Task: estimate the r²SCAN result for EuAg$_{2}$Si$_{2}$ (I4/mmm).
Answer: Eu 5d partial density of states at the Fermi level per eV per Eu atom 0.33, Eu 4f partial density of states at the Fermi level per eV per Eu atom 0.94, Ag 4d partial density of states at the Fermi level per eV per Ag atom 0.059 and Si 3p partial density of states at the Fermi level per eV per Si atom 0.30

Q: What does r²SCAN give for Ca$_{2}$HfNbAs$_{4}$ (P2/m)?
A: The Ca 3d partial density of states at the Fermi level per eV per Ca atom is 0.12, the Hf 5d partial density of states at the Fermi level per eV per Hf atom is 0.41, the Nb 4d partial density of states at the Fermi level per eV per Nb atom is 1.55, the As 4s partial density of states at the Fermi level per eV per As atom is 0.006 and the As 4p partial density of states at the Fermi level per eV per As atom is 0.17.

Task: estimate the r²SCAN result for Ti$_{3}$TaMo$_{8}$ (Immm).
Answer: Ti 3d partial density of states at the Fermi level per eV per Ti atom 0.74, Ta 5d partial density of states at the Fermi level per eV per Ta atom 0.50 and Mo 4d partial density of states at the Fermi level per eV per Mo atom 0.43

Q: What does r2SCAN+rVV10 give for Ba2SnGeTe5 (Cmc21)?
A: The Te 5p partial density of states at the Fermi level per eV per Te atom is 0.20.

Task: estimate the r²SCAN result for TiCoRhAl (F-43m).
Answer: Ti 3d partial density of states at the Fermi level per eV per Ti atom 0.43, Co 3d partial density of states at the Fermi level per eV per Co atom 0.25, Rh 4d partial density of states at the Fermi level per eV per Rh atom 0.27 and Al 3p partial density of states at the Fermi level per eV per Al atom 0.21

Task: estimate the r²SCAN result for Mn3Fe2 (R-3m).
Answer: Mn 3d partial density of states at the Fermi level per eV per Mn atom 0.60 and Fe 3d partial density of states at the Fermi level per eV per Fe atom 0.55

Q: What does r²SCAN give for BaCaGa (P4/nmm)?
A: The Ba 5d partial density of states at the Fermi level per eV per Ba atom is 0.83, the Ca 3d partial density of states at the Fermi level per eV per Ca atom is 0.50, the Ga 4s partial density of states at the Fermi level per eV per Ga atom is 0.007 and the Ga 4p partial density of states at the Fermi level per eV per Ga atom is 1.62.

Q: What does r²SCAN give for La2PtGe2 (C2/m)?
A: The La 5d partial density of states at the Fermi level per eV per La atom is 0.56, the La 4f partial density of states at the Fermi level per eV per La atom is 0.055, the Pt 5d partial density of states at the Fermi level per eV per Pt atom is 0.14, the Ge 4s partial density of states at the Fermi level per eV per Ge atom is 0.015 and the Ge 4p partial density of states at the Fermi level per eV per Ge atom is 0.16.

Q: What does r2SCAN+rVV10 give for Ba2La3Se6 (C2/m)?
A: The Ba 5d partial density of states at the Fermi level per eV per Ba atom is 0.47, the La 5d partial density of states at the Fermi level per eV per La atom is 0.67, the La 4f partial density of states at the Fermi level per eV per La atom is 0.078 and the Se 4p partial density of states at the Fermi level per eV per Se atom is 0.039.

Task: estimate the r2SCAN+rVV10 result for Y8ZnAs3Te4 (R-3m).
Answer: Y 4d partial density of states at the Fermi level per eV per Y atom 0.35, Zn 3d partial density of states at the Fermi level per eV per Zn atom 0.005, As 4s partial density of states at the Fermi level per eV per As atom 0.002, As 4p partial density of states at the Fermi level per eV per As atom 0.037, Te 5s partial density of states at the Fermi level per eV per Te atom 0.002 and Te 5p partial density of states at the Fermi level per eV per Te atom 0.052

Q: What does r²SCAN give for Ca$_{3}$In (P6$_{3}$/mmc)?
A: The Ca 3d partial density of states at the Fermi level per eV per Ca atom is 0.28, the In 5s partial density of states at the Fermi level per eV per In atom is 0.004 and the In 5p partial density of states at the Fermi level per eV per In atom is 0.072.

Task: estimate the r²SCAN result for Ag$_{3}$Cd$_{4}$ (Immm).
Answer: Ag 4d partial density of states at the Fermi level per eV per Ag atom 0.025 and Cd 4d partial density of states at the Fermi level per eV per Cd atom 0.004

Q: What does r²SCAN give for ZrIrPdSn (F-43m)?
A: The Zr 4d partial density of states at the Fermi level per eV per Zr atom is 0.77, the Ir 5d partial density of states at the Fermi level per eV per Ir atom is 0.58, the Pd 4d partial density of states at the Fermi level per eV per Pd atom is 0.48, the Sn 5s partial density of states at the Fermi level per eV per Sn atom is 0.042 and the Sn 5p partial density of states at the Fermi level per eV per Sn atom is 0.45.

Q: What does r²SCAN give for Mg4PdPt15 (P4/mmm)?
A: The Pd 4d partial density of states at the Fermi level per eV per Pd atom is 0.68 and the Pt 5d partial density of states at the Fermi level per eV per Pt atom is 0.88.

Task: estimate the r²SCAN result for Fe$_{2}$Pd$_{7}$Pt$_{2}$ (P-1).
Answer: Fe 3d partial density of states at the Fermi level per eV per Fe atom 0.60, Pd 4d partial density of states at the Fermi level per eV per Pd atom 0.53 and Pt 5d partial density of states at the Fermi level per eV per Pt atom 0.53

Task: estimate the r²SCAN result for Ba$_{2}$TaNb$_{4}$O$_{9}$ (P4/mmm).
Answer: Ba 5d partial density of states at the Fermi level per eV per Ba atom 0.021, Ta 5d partial density of states at the Fermi level per eV per Ta atom 0.40, Nb 4d partial density of states at the Fermi level per eV per Nb atom 0.36 and O 2p partial density of states at the Fermi level per eV per O atom 0.026